First-principles data

We ran HSE06//r2SCAN+rVV10 on β-Si3N4(10-10) (bare starting surface) after loss of 2.3 N/nm² and uptake of 3 Cl per N lost (1.32 nm² surface cell) (remark: a rebuilt layer, which a real surface needn't reach) and found that its highest occupied state of the slab's upper half relative to the vacuum level is -6.74 eV and its lowest empty level of the top half of the slab, measured from vacuum is -1.83 eV.
We ran HSE06//r2SCAN+rVV10 on hydroxyl-terminated m-HfO2 (-111), 2.3 terminal plus 2.3 bridging OH per nm², at a HCl coverage of 6.1 per nm² (1.31 nm² surface cell) and found that its highest occupied state of the slab's upper half relative to the vacuum level is -8.54 eV and its lowest empty level of the top half of the slab, measured from vacuum is -3.12 eV.
When Cl adsorbed on clean AlN(10-10), coverage 6.5 nm⁻² (0.93 nm² surface cell) is calculated with r2SCAN+rVV10 (remark: a rebuilt layer, which a real surface needn't reach), the highest occupied state of the slab's upper half relative to the vacuum level is -6.78 eV and the lowest empty level of the top half of the slab, measured from vacuum is -4.28 eV.